Calculated properties

At the r²SCAN+U level, RbCo2F7 in P2/c shows a density of 4.05 g/cm³ and an energy above competing phases of 12 meV/atom.
According to r²SCAN+U, K3U4O12 in C2/m (remark: the magnetic order is undecided) has a magnetic moment of 0.05 μB per atom.
According to r²SCAN+rVV10, NaBa2O2Br in Imm2 has a density of 4.61 g/cm³ and a cohesive energy of 4.54 eV/atom.
At the r²SCAN+rVV10 level, Sc2ZrAs2Se2 in P21/c shows a volume of 22.7 Å³ per atom.
According to r²SCAN+U, Nd2CoPtO6 in P21/c (remark: 4f moments left out) has a magnetic moment of 0.00 μB per atom.
According to PBE, Tl10SeI8 in P31m has a density of 6.16 g/cm³, an energy above competing phases of 41 meV/atom and a cohesive energy of 2.34 eV/atom.
According to r²SCAN, SrBi2S4 in Pnma has an electronic permittivity by r2SCAN of 9.22.
At the r²SCAN level, Li2GdGaS4 in I-42m shows a formation energy of -1.54 eV per atom.